K2ScInO4 (No. 187), +1% equibiaxial strain in (0001) by DFT-PBEsol => volume 14 Å³ per atom